Calculated properties

MeOH adsorbed on bare amorphous InGaZnO4, coverage 0.86 per nm², intact by r²SCAN+rVV10 (remark: one small patch, and a learned potential made the glass) -> q_ads (Bader, net) 0.04 e, adsorption-induced vacuum level shift -0.67 eV
amorphous HfO2 with 6.7 OH groups/nm², surface Hf atom (bonded to 6 O, and to Cl of the adsorbate; 3.3 Å below the adsorbate-free surface's top heavy atom; one of 2 alike) beside intact adsorbed ZrCl4, coverage 0.84 per nm² by r²SCAN+rVV10 (remark: one small patch, and a learned potential made the glass; a bond of the surface opens) -> shortest Hf–O bond length 2.00 Å, maximum Hf–O bond length 2.26 Å, r(Hf_surf–Cl_ads) 2.62 Å
aqueous [CoCl(OH)(H2O)4]⁺ ion, octahedral, singlet by ωB97M-V/SMD//B3LYP-D4 with no outer waters (remark: a closed shell was kept, though an open one is lower; a species may have a lower form) -> Co–Cl Wiberg bond index 0.54, Co–hydroxido Wiberg BO 0.60, lowest Wiberg index between cobalt and an aqua ligand 0.23, highest WBI among the Co–H2O bonds 0.33
4H-silicon carbide, Si-vacancy pair (Si_C–V_C), 4H polytype, charge +2, C1 symmetry, local vibrational mode: the 2nd highest of 2, in a phonon gap by PBEsol at r²SCAN's lattice (remark: its lab check passed, but had no case like this) -> ν_harm 625 cm^-1
N2 interstitial in amorphous In-Zn oxide with a cation ratio of In:Zn = 1:1, charge 0, as an N2 molecule, with N bonded to no metal, and N bonded to Zn at 2.49 Å by r²SCAN (remark: a learned potential made the glass) -> nitrogen–nitrogen bond length 1.096 Å, highest harmonic frequency from a partial Hessian of the defect atoms only 2363 cm^-1, average Bader effective charge of the N in question -0.06 e
SiH2Cl2 adsorbed on amorphous Al2O3 with 7.2 OH per nm², coverage 0.90 per nm², intact by r²SCAN+rVV10 (remark: one small patch, and a learned potential made the glass; the surface is metastable, as it has a lower form; a bond of the surface opens) -> shortest Si_ads–O_surf bond distance 1.87 Å, shortest hydrogen bond donated by surface O-H groups, H···Cl distance 2.15 Å, largest Δd(Si-Cl) on adsorption 0.268 Å, largest Δd(Si-H) on adsorption 0.002 Å
neutral Fe atom interacting with a neutral I atom in vacuum, lowest electronic state found, classical scattering by the repulsive part of the potential, by centre-of-mass energy by scalar-relativistic r²SCAN (remark: not checked against measurements) -> σMT(E = 100 eV) 4.47 Å², σMT(E = 300 eV) 2.81 Å², σMT(E = 1000 eV) 1.51 Å², σMT(E = 3000 eV) 0.796 Å²
barium nickel phosphide (BaNi2P2) in I4/mmm, no. 139, r2SCAN structure by HSE06 -> a-axis ρ₀λ figure of merit in the constant-mean-free-path approximation 8.47 ×10⁻¹⁶ Ω m², ρ₀λ product along c (constant mean free path approximation) 28.6 ×10⁻¹⁶ Ω m², resistivity times electron mean free path (same λ for all states, from the directional mean of the conductivity) 11.1 ×10⁻¹⁶ Ω m²